Relaxed structures from a DFT study of an Al vacancy near the interface of pseudomorphic Al0.5Ga0.5N on GaN(0001)

They can include metastable forms and reference structures, such as a clean host or a free molecule. Learned potentials proposed many of the starting structures, and made any amorphous part.

A periodic cell (Al39Ga120N160, charge +3), relaxed in r2SCAN:
319
Lattice="12.7344 0 0 0 11.0283 0 0 0 25.6158" pbc="T T T"
N 3.224 7.332 0.62
N 6.368 7.329 0.623
N 0.017 1.832 0.724
N 3.197 1.833 0.674
N 6.38 1.828 0.73
N 9.561 1.825 0.681
N 1.606 4.589 0.676
N 4.798 4.601 0.676
N 7.98 4.581 0.689
N 11.162 4.589 0.725
N 0.018 7.346 0.677
N 9.57 7.346 0.729
N 1.609 10.102 0.724
N 4.786 10.101 0.677
N 7.97 10.097 0.722
N 11.154 10.1 0.68
Ga 3.2 3.67 1.341
Ga 1.614 6.427 1.329
Ga 4.8 6.427 1.345
Ga 7.967 6.419 1.342
Ga 3.207 9.172 1.339
Ga 6.375 9.168 1.339
Ga 1.613 0.921 1.369
Ga 4.781 0.911 1.358
Ga 7.978 0.911 1.369
Ga 11.149 0.908 1.356
Ga 0.018 3.672 1.369
Ga 6.391 3.673 1.357
Ga 9.565 3.659 1.359
Ga 11.163 6.426 1.371
Ga 0.002 9.183 1.36
Ga 9.569 9.187 1.368
N 1.606 0.914 3.305
N 4.782 0.909 3.298
N 7.97 0.913 3.308
N 11.152 0.912 3.3
N 0.016 3.672 3.306
N 3.198 3.672 3.284
N 6.375 3.672 3.296
N 9.561 3.668 3.302
N 1.609 6.431 3.274
N 4.786 6.429 3.282
N 7.964 6.428 3.288
N 11.157 6.428 3.307
N 0.009 9.184 3.299
N 3.195 9.175 3.28
N 6.374 9.176 3.284
N 9.562 9.186 3.307
Ga 0.01 1.831 3.948
Ga 3.195 1.835 3.947
Ga 6.375 1.832 3.944
Ga 1.607 4.593 3.94
Ga 4.786 4.591 3.941
Ga 7.969 4.59 3.943
Ga 11.153 4.588 3.949
Ga 0.016 7.346 3.944
Ga 3.196 7.345 3.942
Ga 6.377 7.345 3.944
Ga 9.559 7.346 3.943
Ga 1.605 10.1 3.94
Ga 4.785 10.098 3.938
Ga 7.965 10.1 3.943
Ga 9.561 1.831 3.952
Ga 11.152 10.105 3.952
N 0.006 1.834 5.896
N 3.19 1.837 5.895
N 6.371 1.835 5.893
N 9.556 1.833 5.898
N 1.6 4.594 5.889
N 4.781 4.594 5.89
N 7.964 4.592 5.892
N 11.149 4.591 5.897
N 0.009 7.348 5.893
N 3.19 7.348 5.889
N 6.371 7.347 5.892
N 9.555 7.347 5.893
N 1.6 10.104 5.89
N 4.78 10.103 5.888
N 7.961 10.104 5.893
N 11.149 10.105 5.899
Ga 1.598 0.914 6.533
Ga 4.781 0.914 6.53
Ga 7.962 0.914 6.533
Ga 11.148 0.916 6.536
Ga 0.007 3.673 6.533
Ga 3.189 3.675 6.533
Ga 6.372 3.673 6.532
Ga 9.556 3.673 6.533
Ga 1.599 6.43 6.535
Ga 4.78 6.43 6.535
Ga 7.963 6.429 6.533
Ga 11.148 6.43 6.533
Ga 0.007 9.186 6.533
Ga 3.189 9.186 6.534
Ga 6.37 9.186 6.533
Ga 9.554 9.186 6.533
N 1.593 0.916 8.49
N 4.776 0.916 8.486
N 7.958 0.917 8.489
N 11.143 0.918 8.489
N 0.002 3.676 8.49
N 3.185 3.676 8.489
N 6.366 3.675 8.49
N 9.551 3.675 8.487
N 1.594 6.433 8.49
N 4.774 6.432 8.492
N 7.958 6.432 8.487
N 11.143 6.433 8.49
N 0.002 9.189 8.489
N 3.184 9.188 8.492
N 6.366 9.188 8.489
N 9.55 9.189 8.489
Ga -0.001 1.836 9.12
Ga 3.186 1.837 9.117
Ga 6.366 1.836 9.12
Ga 9.551 1.838 9.119
Ga 1.593 4.595 9.12
Ga 4.775 4.594 9.123
Ga 7.96 4.594 9.117
Ga 11.141 4.593 9.12
Ga 0.001 7.351 9.12
Ga 3.183 7.351 9.126
Ga 6.368 7.351 9.121
Ga 9.549 7.351 9.119
Ga 1.592 10.107 9.123
Ga 4.776 10.109 9.121
Ga 7.958 10.108 9.12
Ga 11.143 10.109 9.117
N 3.183 1.84 11.078
N 6.361 1.837 11.084
N 9.547 1.84 11.079
N 12.728 1.838 11.084
N 1.59 4.599 11.084
N 4.77 4.597 11.09
N 7.957 4.597 11.077
N 11.134 4.594 11.084
N 3.176 7.353 11.095
N 6.363 7.354 11.084
N 9.542 7.352 11.083
N 12.732 7.354 11.084
N 1.587 10.109 11.09
N 4.771 10.112 11.085
N 7.952 10.109 11.084
N 11.138 10.111 11.079
Ga 1.589 0.925 11.7
Ga 4.77 0.922 11.714
Ga 7.955 0.92 11.703
Ga 11.134 0.919 11.71
Ga 3.178 3.675 11.709
Ga 6.368 3.677 11.7
Ga 9.543 3.675 11.713
Ga 12.728 3.678 11.7
Ga 1.584 6.434 11.715
Ga 4.772 6.436 11.707
Ga 7.954 6.431 11.711
Ga 11.135 6.434 11.699
Ga 3.181 9.194 11.708
Ga 6.362 9.192 11.711
Ga 9.545 9.192 11.702
Ga 12.725 9.192 11.709
N 1.616 0.946 13.666
N 4.738 0.908 13.695
N 7.981 0.939 13.669
N 11.101 0.905 13.688
N 0.021 3.698 13.665
N 3.146 3.66 13.688
N 6.394 3.697 13.665
N 9.509 3.662 13.692
N 1.552 6.42 13.71
N 7.919 6.416 13.688
N 4.795 6.457 13.686
N 11.159 6.455 13.664
N 3.207 9.213 13.688
N 6.329 9.177 13.69
N 9.569 9.21 13.668
N 12.691 9.179 13.688
Al 1.584 4.588 14.247
Al 6.369 7.361 14.249
Al 12.712 7.362 14.245
Al 3.178 1.843 14.258
Ga 6.364 1.845 14.271
Al 9.541 1.841 14.257
Ga 12.722 1.842 14.262
Ga 4.772 4.588 14.255
Al 7.952 4.6 14.263
Ga 11.131 4.599 14.264
Ga 3.174 7.359 14.263
Ga 9.537 7.356 14.268
Ga 1.573 10.124 14.256
Al 4.779 10.12 14.256
Ga 7.95 10.114 14.271
Al 11.127 10.115 14.254
N 3.145 1.834 16.172
N 9.503 1.821 16.164
N 0.014 1.86 16.237
N 6.391 1.867 16.25
N 1.552 4.565 16.164
N 4.801 4.608 16.232
N 7.913 4.585 16.177
N 11.16 4.618 16.238
N 6.333 7.342 16.158
N 12.669 7.346 16.158
N 9.557 7.373 16.246
N 1.599 10.149 16.235
N 4.747 10.104 16.171
N 11.091 10.094 16.161
N 3.194 7.38 16.312
N 7.968 10.127 16.251
Ga 1.516 6.408 16.72
Al 4.806 6.419 16.728
Al 3.173 9.254 16.737
Al 1.582 0.946 16.786
Ga 4.767 0.934 16.793
Al 7.952 0.923 16.795
Ga 11.119 0.919 16.786
Ga 3.181 3.681 16.797
Al 6.364 3.685 16.802
Ga 9.533 3.671 16.79
Al 12.716 3.676 16.782
Ga 7.938 6.433 16.807
Al 11.114 6.437 16.786
Ga 6.355 9.18 16.808
Al 9.537 9.197 16.791
Ga 12.704 9.203 16.78
N 7.974 0.935 18.703
N 1.627 0.967 18.696
N 0.028 3.707 18.688
N 6.376 3.723 18.724
N 4.79 6.456 18.661
N 11.15 6.46 18.694
N 3.198 9.246 18.687
N 9.564 9.213 18.696
N 4.736 0.91 18.77
N 11.099 0.903 18.758
N 3.169 3.695 18.795
N 9.509 3.656 18.762
N 1.522 6.418 18.758
N 7.881 6.422 18.799
Ga 3.154 7.365 18.817
N 6.309 9.135 18.81
N 12.689 9.185 18.759
Al 9.535 1.832 19.322
Ga 12.72 1.85 19.305
Al 3.185 1.862 19.324
Ga 6.369 1.857 19.32
Al 1.577 4.589 19.301
Al 7.958 4.591 19.332
Ga 11.134 4.601 19.315
Ga 9.525 7.364 19.319
Al 12.69 7.371 19.297
Ga 1.562 10.147 19.295
Al 4.772 10.123 19.311
Ga 7.946 10.106 19.328
Al 11.114 10.114 19.319
Ga 4.785 4.656 19.357
Al 6.301 7.312 19.363
N 9.506 1.794 21.218
N 3.171 1.893 21.23
N 1.554 4.568 21.205
N 7.97 4.556 21.224
N 12.66 7.358 21.202
N 4.742 10.117 21.208
N 11.085 10.079 21.217
N 0.009 1.859 21.275
N 6.399 1.903 21.29
N 11.179 4.619 21.287
N 6.155 7.119 21.349
N 9.526 7.368 21.289
N 7.931 10.082 21.299
N 1.593 10.178 21.27
N 4.911 4.847 21.406
Al 7.952 0.908 21.866
Ga 11.117 0.9 21.865
Al 1.577 1.005 21.86
Ga 4.799 0.997 21.874
Ga 9.564 3.64 21.871
Al 12.701 3.643 21.863
Al 6.452 3.711 21.903
Ga 3.197 3.757 21.894
N 4.91 6.359 21.92
Ga 7.953 6.364 21.898
Al 11.072 6.432 21.863
Ga 6.302 9.147 21.896
Al 9.527 9.186 21.87
Ga 12.694 9.215 21.876
Ga 1.24 6.252 21.952
Al 3.178 9.604 21.967
N 4.911 6.394 23.477
N 1.645 0.937 23.743
N 0.059 3.695 23.745
N 11.203 6.451 23.744
N 3.234 9.205 23.732
N 4.754 0.888 23.814
N 8.006 0.924 23.752
N 11.122 0.892 23.815
N 9.546 3.641 23.82
N 3.174 3.66 23.817
N 6.451 3.674 23.77
N 1.576 6.41 23.788
N 7.971 6.387 23.828
N 6.338 9.152 23.819
N 9.595 9.202 23.755
N 12.708 9.171 23.814
Ga 3.239 7.33 24.288
Ga 0.008 1.835 24.407
Al 3.196 1.827 24.41
Ga 6.402 1.821 24.417
Al 9.562 1.823 24.411
Al 1.607 4.56 24.427
Ga 4.83 4.554 24.36
Al 7.999 4.572 24.43
Ga 11.164 4.591 24.407
Al 6.431 7.335 24.354
Ga 9.584 7.355 24.413
Al 12.723 7.369 24.425
Ga 1.573 10.122 24.424
Al 4.81 10.108 24.429
Ga 7.985 10.106 24.404
Al 11.138 10.108 24.412

A periodic cell (Al39Ga120N160, charge +4, net moment 1 μB), relaxed in r2SCAN:
319
Lattice="12.7344 0 0 0 11.0283 0 0 0 25.6158" pbc="T T T"
N 4.791 4.636 0.628
N 6.377 7.364 0.637
N 9.56 1.848 0.678
N 0.013 1.853 0.719
N 3.195 1.86 0.674
N 6.379 1.854 0.73
N 1.602 4.607 0.676
N 7.974 4.606 0.686
N 11.157 4.608 0.724
N 0.012 7.363 0.674
N 3.194 7.371 0.708
N 9.568 7.368 0.733
N 1.606 10.128 0.721
N 4.783 10.128 0.69
N 7.976 10.126 0.734
N 11.154 10.12 0.677
Ga 3.192 3.696 1.344
Ga 4.805 6.454 1.343
Ga 1.602 0.945 1.376
Ga 4.78 0.936 1.373
Ga 7.984 0.938 1.384
Ga 11.147 0.925 1.36
Ga 0.01 3.684 1.376
Ga 6.387 3.699 1.356
Ga 9.565 3.676 1.368
Ga 1.575 6.429 1.378
Ga 7.974 6.441 1.362
Ga 11.159 6.444 1.381
Ga 0 9.202 1.364
Ga 3.202 9.237 1.391
Ga 6.376 9.209 1.362
Ga 9.574 9.21 1.381
N 1.603 0.933 3.306
N 4.78 0.93 3.303
N 7.966 0.933 3.313
N 11.148 0.929 3.299
N 0.011 3.688 3.307
N 3.197 3.692 3.279
N 6.368 3.694 3.287
N 9.556 3.685 3.303
N 1.599 6.444 3.3
N 4.783 6.446 3.273
N 7.961 6.445 3.294
N 11.153 6.444 3.311
N 0.007 9.2 3.3
N 3.192 9.201 3.31
N 6.372 9.197 3.295
N 9.56 9.203 3.312
Ga 4.782 4.61 3.949
Ga 0.004 1.847 3.956
Ga 9.56 1.848 3.961
Ga 3.192 1.854 3.955
Ga 6.373 1.853 3.953
Ga 1.602 4.602 3.955
Ga 7.965 4.606 3.951
Ga 11.149 4.604 3.958
Ga 0.005 7.366 3.962
Ga 3.193 7.36 3.952
Ga 6.373 7.362 3.953
Ga 9.557 7.363 3.956
Ga 1.595 10.122 3.958
Ga 4.786 10.121 3.961
Ga 7.966 10.119 3.956
Ga 11.15 10.122 3.959
N 0.003 1.844 5.898
N 3.187 1.849 5.896
N 6.369 1.849 5.895
N 9.553 1.844 5.901
N 1.597 4.601 5.896
N 4.778 4.605 5.89
N 7.959 4.601 5.894
N 11.145 4.601 5.899
N 0.005 7.359 5.901
N 3.189 7.357 5.892
N 6.367 7.357 5.893
N 9.551 7.357 5.897
N 1.595 10.116 5.898
N 4.779 10.117 5.899
N 7.959 10.115 5.898
N 11.146 10.116 5.9
Ga 1.595 0.927 6.541
Ga 4.778 0.928 6.54
Ga 7.959 0.926 6.541
Ga 11.145 0.925 6.542
Ga 0.003 3.682 6.541
Ga 3.188 3.684 6.542
Ga 6.368 3.684 6.542
Ga 9.552 3.682 6.54
Ga 1.596 6.439 6.541
Ga 4.778 6.439 6.544
Ga 7.96 6.438 6.54
Ga 11.143 6.439 6.541
Ga 0.002 9.197 6.542
Ga 3.186 9.196 6.541
Ga 6.37 9.195 6.541
Ga 9.552 9.196 6.54
N 1.591 0.922 8.492
N 4.774 0.922 8.491
N 7.954 0.921 8.493
N 11.14 0.921 8.49
N -0.001 3.679 8.492
N 3.184 3.679 8.492
N 6.363 3.679 8.494
N 9.546 3.679 8.49
N 1.591 6.435 8.491
N 4.773 6.434 8.495
N 7.955 6.435 8.49
N 11.139 6.436 8.492
N 3.182 9.19 8.492
N 6.365 9.19 8.491
N 9.547 9.192 8.491
N 12.732 9.193 8.49
Ga 3.183 1.841 9.123
Ga 6.364 1.84 9.127
Ga 9.549 1.84 9.121
Ga 12.73 1.839 9.122
Ga 1.591 4.597 9.123
Ga 4.773 4.596 9.13
Ga 7.957 4.597 9.125
Ga 11.138 4.596 9.122
Ga 3.181 7.353 9.127
Ga 6.365 7.354 9.125
Ga 9.546 7.354 9.123
Ga 12.732 7.355 9.12
Ga 1.589 10.11 9.123
Ga 4.774 10.111 9.12
Ga 7.955 10.11 9.123
Ga 11.14 10.111 9.121
N 3.18 1.838 11.085
N 6.359 1.836 11.092
N 9.546 1.836 11.079
N 12.725 1.833 11.082
N 1.589 4.593 11.084
N 4.768 4.591 11.097
N 7.952 4.593 11.086
N 11.132 4.591 11.083
N 3.177 7.348 11.091
N 6.361 7.35 11.086
N 9.54 7.349 11.084
N 12.728 7.351 11.077
N 1.583 10.105 11.083
N 4.772 10.108 11.079
N 7.95 10.105 11.084
N 11.136 10.107 11.078
Ga 1.584 0.916 11.696
Ga 4.768 0.913 11.71
Ga 7.956 0.914 11.701
Ga 11.133 0.914 11.709
Ga 3.175 3.672 11.714
Ga 6.363 3.674 11.709
Ga 9.542 3.67 11.71
Ga 12.725 3.672 11.695
Ga 1.58 6.431 11.706
Ga 4.77 6.431 11.708
Ga 7.952 6.43 11.711
Ga 11.135 6.431 11.698
Ga 3.179 9.192 11.699
Ga 6.359 9.188 11.71
Ga 9.544 9.188 11.701
Ga 12.724 9.187 11.707
N 1.611 0.931 13.659
N 4.737 0.89 13.691
N 7.982 0.926 13.666
N 11.101 0.894 13.685
N 9.508 3.65 13.688
N 0.018 3.687 13.657
N 3.146 3.652 13.709
N 6.386 3.688 13.69
N 1.546 6.411 13.685
N 4.796 6.442 13.689
N 7.918 6.409 13.69
N 11.159 6.445 13.662
N 3.206 9.206 13.665
N 6.327 9.165 13.688
N 9.569 9.201 13.666
N 12.691 9.168 13.683
Al 3.173 1.818 14.24
Al 1.57 4.592 14.234
Al 7.959 4.594 14.25
Al 12.717 7.35 14.243
Ga 3.162 7.354 14.248
Al 6.366 7.351 14.248
Al 11.131 10.104 14.248
Ga 6.362 1.819 14.254
Al 9.542 1.829 14.25
Ga 12.722 1.831 14.253
Ga 4.767 4.588 14.261
Ga 11.131 4.59 14.253
Ga 9.54 7.347 14.262
Ga 1.577 10.104 14.253
Al 4.77 10.098 14.253
Ga 7.949 10.099 14.265
N 1.53 4.57 16.147
N 0.016 1.846 16.229
N 3.139 1.79 16.155
N 6.391 1.832 16.238
N 9.505 1.807 16.16
N 7.926 4.576 16.166
N 11.157 4.604 16.229
N 6.329 7.33 16.163
N 12.68 7.327 16.151
N 3.186 7.371 16.229
N 9.56 7.358 16.243
N 1.603 10.118 16.229
N 4.74 10.075 16.17
N 7.971 10.108 16.248
N 11.094 10.081 16.156
N 4.791 4.601 16.326
Ga 3.107 3.63 16.709
Al 6.406 3.642 16.735
Al 4.759 6.479 16.728
Al 1.57 0.903 16.772
Ga 4.762 0.895 16.776
Al 7.961 0.898 16.78
Ga 11.124 0.902 16.776
Ga 9.544 3.656 16.774
Al 12.71 3.664 16.767
Ga 1.554 6.426 16.757
Ga 7.939 6.427 16.791
Al 11.128 6.426 16.771
Al 3.167 9.197 16.769
Ga 6.353 9.171 16.803
Al 9.545 9.182 16.78
Ga 12.709 9.179 16.773
N 1.614 0.933 18.682
N 7.983 0.913 18.694
N 0.018 3.686 18.677
N 6.407 3.672 18.694
N 1.531 6.401 18.734
N 11.154 6.444 18.68
N 4.772 6.46 18.684
N 3.206 9.212 18.678
N 9.573 9.199 18.69
N 4.738 0.884 18.765
N 11.101 0.89 18.753
N 3.119 3.635 18.753
N 9.507 3.642 18.754
Ga 4.752 4.578 18.797
N 7.89 6.406 18.797
N 6.316 9.117 18.817
N 12.689 9.164 18.751
Al 3.169 1.806 19.285
Ga 6.37 1.804 19.29
Al 9.543 1.818 19.302
Ga 12.723 1.833 19.297
Al 1.554 4.593 19.275
Al 7.966 4.585 19.299
Ga 11.136 4.593 19.287
Al 6.315 7.295 19.344
Al 12.704 7.348 19.293
Ga 3.143 7.357 19.255
Ga 9.547 7.353 19.296
Ga 1.576 10.106 19.292
Al 4.759 10.087 19.317
Ga 7.958 10.082 19.311
Al 11.128 10.1 19.307
N 3.149 1.797 21.2
N 9.512 1.8 21.21
N 1.52 4.585 21.191
N 7.969 4.571 21.207
N 12.668 7.335 21.2
N 2.938 7.524 21.183
N 4.74 10.087 21.229
N 11.098 10.084 21.211
N 6.41 1.822 21.274
N 0.024 1.863 21.278
N 11.169 4.622 21.267
N 9.578 7.371 21.276
N 1.598 10.138 21.273
N 7.974 10.079 21.291
N 6.236 7.225 21.379
Al 1.549 0.895 21.847
Al 12.681 3.671 21.849
Al 11.143 6.435 21.85
Ga 12.707 9.185 21.847
Ga 4.774 0.909 21.874
Al 8 0.86 21.854
Ga 11.136 0.898 21.855
Ga 2.839 3.493 21.932
Ga 9.617 3.636 21.856
Ga 1.514 6.425 21.852
Ga 8.077 6.378 21.908
Ga 6.341 9.228 21.918
Al 9.562 9.187 21.863
Al 3.166 9.268 21.862
Al 6.729 3.482 21.961
N 5.392 6.324 22.049
N 5.257 6.407 23.314
N 1.641 0.969 23.736
N 8.013 0.954 23.742
N 0.055 3.713 23.737
N 6.444 3.687 23.745
N 11.192 6.454 23.74
N 3.235 9.239 23.748
N 4.751 0.909 23.817
N 11.123 0.91 23.809
N 3.166 3.684 23.776
N 9.536 3.659 23.806
N 1.548 6.421 23.8
N 8.001 6.414 23.825
N 6.36 9.225 23.841
N 9.604 9.221 23.754
N 12.712 9.181 23.808
Ga 4.818 4.553 24.326
Al 3.195 1.818 24.425
Ga 6.394 1.801 24.433
Al 9.57 1.843 24.412
Ga 0.003 1.859 24.403
Al 1.572 4.615 24.43
Al 8.014 4.606 24.442
Ga 11.162 4.608 24.41
Ga 9.618 7.384 24.424
Al 12.692 7.372 24.412
Al 6.536 7.453 24.404
Al 4.791 10.127 24.438
Ga 8.015 10.148 24.424
Al 11.151 10.126 24.409
Ga 1.563 10.169 24.41
Ga 2.917 7.535 24.481

A periodic cell (Al39Ga120N160, charge +3), relaxed in r2SCAN:
319
Lattice="12.7344 0 0 0 11.0283 0 0 0 25.6158" pbc="T T T"
N 6.318 7.35 0.576
N 3.162 1.842 0.676
N 6.353 1.846 0.72
N 9.529 1.845 0.679
N 12.714 1.846 0.728
N 1.566 4.598 0.689
N 4.756 4.602 0.693
N 7.937 4.605 0.671
N 11.122 4.604 0.723
N 3.159 7.363 0.695
N 9.519 7.358 0.719
N 12.701 7.359 0.688
N 1.565 10.119 0.737
N 4.753 10.12 0.685
N 7.94 10.114 0.729
N 11.116 10.114 0.681
Ga 7.918 6.439 1.333
Ga 4.753 6.45 1.333
Ga 6.337 9.19 1.337
Ga 1.571 0.932 1.375
Ga 4.75 0.93 1.362
Ga 7.951 0.931 1.374
Ga 11.118 0.922 1.358
Ga 3.134 3.671 1.365
Ga 6.373 3.681 1.373
Ga 9.532 3.678 1.356
Ga 12.712 3.682 1.372
Ga 1.552 6.432 1.357
Ga 11.121 6.437 1.373
Ga 3.163 9.21 1.369
Ga 9.541 9.201 1.374
Ga 12.701 9.195 1.365
N 1.579 0.926 3.312
N 4.759 0.923 3.3
N 7.943 0.923 3.309
N 11.123 0.922 3.302
N 3.168 3.68 3.298
N 6.35 3.683 3.3
N 9.529 3.681 3.298
N 12.718 3.682 3.31
N 1.574 6.438 3.295
N 4.76 6.438 3.27
N 7.93 6.44 3.275
N 11.122 6.439 3.308
N 3.169 9.194 3.302
N 6.348 9.185 3.278
N 9.535 9.194 3.307
N 12.714 9.194 3.306
Ga 4.758 4.603 3.944
Ga 7.944 4.604 3.947
Ga 3.167 7.355 3.943
Ga 6.347 7.355 3.946
Ga 9.528 7.355 3.946
Ga 4.762 10.111 3.947
Ga 7.94 10.109 3.945
Ga 3.17 1.841 3.957
Ga 6.351 1.841 3.953
Ga 9.536 1.843 3.954
Ga 12.716 1.842 3.952
Ga 1.574 4.601 3.953
Ga 11.124 4.599 3.952
Ga 12.716 7.358 3.953
Ga 1.574 10.113 3.951
Ga 11.126 10.115 3.956
N 3.175 1.841 5.899
N 6.356 1.842 5.897
N 9.539 1.841 5.899
N 12.723 1.84 5.897
N 1.583 4.598 5.896
N 4.765 4.601 5.889
N 7.947 4.601 5.892
N 11.13 4.597 5.897
N 3.175 7.353 5.889
N 6.354 7.353 5.889
N 9.535 7.353 5.892
N 12.723 7.353 5.898
N 1.583 10.11 5.896
N 4.767 10.11 5.892
N 7.944 10.109 5.892
N 11.13 10.111 5.901
Ga 1.581 0.921 6.537
Ga 4.766 0.919 6.537
Ga 7.948 0.919 6.537
Ga 11.132 0.921 6.538
Ga 3.175 3.68 6.537
Ga 6.356 3.681 6.537
Ga 9.539 3.679 6.537
Ga 12.723 3.678 6.537
Ga 1.583 6.436 6.536
Ga 4.764 6.436 6.539
Ga 7.946 6.436 6.538
Ga 11.129 6.435 6.537
Ga 3.175 9.191 6.537
Ga 6.356 9.191 6.538
Ga 9.537 9.191 6.538
Ga 12.724 9.192 6.537
N 1.587 0.919 8.489
N 4.771 0.916 8.488
N 7.953 0.916 8.491
N 11.138 0.919 8.488
N 3.181 3.678 8.488
N 6.362 3.678 8.492
N 9.543 3.678 8.489
N 12.729 3.677 8.489
N 1.589 6.435 8.488
N 4.772 6.434 8.492
N 7.952 6.435 8.49
N 11.136 6.435 8.491
N 3.18 9.189 8.491
N 6.362 9.188 8.49
N 9.543 9.189 8.493
N 12.73 9.191 8.487
Ga 3.18 1.838 9.119
Ga 6.361 1.837 9.12
Ga 9.547 1.838 9.118
Ga 12.729 1.838 9.122
Ga 1.589 4.596 9.119
Ga 4.77 4.597 9.128
Ga 7.955 4.598 9.125
Ga 11.138 4.595 9.121
Ga 3.18 7.351 9.128
Ga 6.363 7.353 9.129
Ga 9.544 7.35 9.127
Ga 12.732 7.353 9.119
Ga 1.587 10.108 9.122
Ga 4.774 10.108 9.125
Ga 7.951 10.107 9.127
Ga 11.14 10.11 9.119
N 0 1.835 11.081
N 3.187 1.837 11.075
N 6.365 1.835 11.079
N 9.555 1.837 11.074
N 1.595 4.595 11.074
N 4.774 4.597 11.091
N 7.963 4.599 11.085
N 11.144 4.592 11.081
N 3.187 7.347 11.091
N 9.548 7.346 11.092
N 0.005 7.352 11.075
N 6.371 7.352 11.091
N 1.591 10.105 11.081
N 4.782 10.105 11.086
N 7.954 10.103 11.092
N 11.148 10.108 11.076
Ga 1.594 0.917 11.701
Ga 4.774 0.917 11.71
Ga 7.962 0.92 11.697
Ga 11.144 0.916 11.71
Ga 0.005 3.674 11.701
Ga 3.179 3.672 11.71
Ga 6.37 3.673 11.698
Ga 9.555 3.672 11.708
Ga 1.591 6.428 11.71
Ga 4.782 6.434 11.72
Ga 7.956 6.433 11.726
Ga 11.151 6.43 11.7
Ga 0.002 9.186 11.713
Ga 3.184 9.19 11.703
Ga 6.366 9.183 11.728
Ga 9.557 9.191 11.699
N 1.629 0.931 13.661
N 4.749 0.898 13.683
N 7.999 0.937 13.658
N 11.122 0.898 13.683
N 0.041 3.692 13.662
N 3.154 3.654 13.682
N 6.406 3.687 13.657
N 9.533 3.654 13.68
N 1.569 6.411 13.684
N 7.931 6.417 13.722
N 11.189 6.447 13.662
N 4.822 6.452 13.699
N 3.219 9.205 13.664
N 6.343 9.162 13.725
N 9.595 9.207 13.661
N 12.714 9.166 13.688
Al 9.565 1.835 14.248
Al 7.971 4.577 14.241
Ga 0.01 1.837 14.264
Al 3.187 1.834 14.252
Ga 6.374 1.831 14.259
Al 1.599 4.594 14.258
Ga 4.78 4.575 14.254
Ga 11.156 4.591 14.264
Al 0.016 7.348 14.259
Al 6.376 7.347 14.3
Ga 3.18 7.354 14.261
Ga 9.578 7.355 14.251
Ga 1.599 10.107 14.27
Al 4.77 10.113 14.251
Ga 7.981 10.115 14.251
Al 11.159 10.109 14.252
N 7.946 4.548 16.146
N 3.154 1.813 16.154
N 6.407 1.844 16.228
N 9.537 1.813 16.153
N 0.043 1.853 16.233
N 1.57 4.582 16.166
N 4.809 4.582 16.218
N 11.188 4.609 16.235
N 12.728 7.329 16.169
N 3.213 7.368 16.234
N 9.621 7.37 16.229
N 1.635 10.118 16.244
N 4.733 10.098 16.163
N 8.016 10.134 16.227
N 11.128 10.086 16.157
N 6.35 7.326 16.308
Al 4.72 6.375 16.747
Ga 8.052 6.374 16.722
Ga 6.37 9.275 16.729
Al 1.603 0.915 16.786
Ga 4.768 0.932 16.789
Al 7.981 0.933 16.779
Ga 11.155 0.91 16.784
Al 0.02 3.674 16.788
Ga 3.174 3.656 16.796
Al 6.378 3.663 16.78
Ga 9.573 3.654 16.783
Ga 1.6 6.425 16.811
Al 11.185 6.427 16.788
Ga 0.007 9.182 16.792
Al 3.189 9.181 16.801
Al 9.581 9.195 16.778
N 1.634 0.926 18.687
N 8.009 0.933 18.683
N 3.153 3.648 18.748
N 0.053 3.698 18.693
N 6.426 3.687 18.67
N 4.81 6.411 18.669
N 7.971 6.401 18.746
N 11.213 6.451 18.696
Al 6.387 7.339 18.67
N 3.237 9.183 18.725
N 9.6 9.205 18.686
N 4.753 0.899 18.761
N 11.126 0.893 18.754
N 9.539 3.653 18.754
N 1.618 6.426 18.812
N 6.348 9.183 18.756
N 12.715 9.164 18.765
Ga 0.019 1.839 19.311
Al 3.179 1.835 19.317
Ga 6.387 1.843 19.312
Al 9.568 1.829 19.301
Al 1.611 4.585 19.327
Al 7.966 4.569 19.289
Ga 11.171 4.591 19.312
Al 0.034 7.351 19.328
Ga 9.596 7.357 19.285
Ga 1.602 10.11 19.313
Al 4.774 10.116 19.305
Ga 7.992 10.117 19.287
Al 11.158 10.106 19.316
Ga 4.798 4.559 19.377
Ga 3.272 7.334 19.351
N 3.112 1.792 21.214
N 9.539 1.806 21.203
N 4.812 4.427 21.247
N 7.938 4.545 21.197
N 1.563 4.575 21.23
N 0.016 7.332 21.231
N 4.725 10.121 21.212
N 11.107 10.076 21.217
N 6.433 1.823 21.287
N 0.025 1.855 21.282
N 11.183 4.614 21.288
N 9.61 7.368 21.269
N 1.611 10.118 21.287
N 8.006 10.12 21.27
N 3.347 7.367 21.468
Ga 4.747 1.005 21.846
Ga 3.201 3.675 21.821
Al 6.344 3.667 21.829
Al 1.572 0.924 21.855
Ga 11.15 0.903 21.858
Al 7.999 0.952 21.851
Ga 9.59 3.625 21.853
Al 0.011 3.668 21.861
Ga 8.258 6.231 21.926
Ga 1.573 6.375 21.917
Al 11.209 6.426 21.856
Al 9.571 9.192 21.866
Ga 12.723 9.184 21.87
Al 3.169 9.306 21.908
Ga 6.345 9.545 21.943
N 4.592 7.078 22.083
N 4.644 6.896 23.347
N 8 0.945 23.745
N 6.4 3.693 23.743
N 11.144 6.459 23.746
N 4.725 0.922 23.81
N 11.092 0.905 23.814
N 1.587 0.951 23.751
N 3.106 3.646 23.807
N 0.015 3.704 23.755
N 9.496 3.667 23.807
N 1.494 6.409 23.846
N 7.885 6.421 23.765
N 6.327 9.231 23.801
N 9.573 9.216 23.751
N 12.675 9.174 23.824
N 3.171 9.285 23.776
Al 6.38 7.421 24.314
Al 3.131 1.811 24.404
Ga 6.382 1.804 24.401
Al 9.547 1.847 24.41
Ga 12.71 1.855 24.404
Ga 4.753 4.288 24.447
Al 1.552 4.588 24.426
Al 7.938 4.576 24.416
Ga 11.133 4.601 24.401
Ga 3.015 7.448 24.406
Ga 9.562 7.384 24.415
Al 12.676 7.363 24.423
Ga 7.998 10.144 24.426
Al 11.127 10.123 24.41
Ga 1.532 10.154 24.422
Al 4.727 10.151 24.435
